Computed values

[PBEsol] BaSrCu6O8 (space group Immm): near-Fermi-level density of states (DOS, window half-width ≈ 0.4 eV) = 0.328 states/eV per atom, spin polarization ratio near the Fermi energy = 5.39 %, highest spin moment of any atom = 0.200 μ_B
[HSE06] orthorhombic Sr3PbTe4 (space group Pmmm, orthorhombic), neutral Pb vacancy, 32-atom cell, from the pure elements (remark: doubtful: it includes the strain energy of another functional's geometry): defect formation enthalpy ΔH_f = 3.2 eV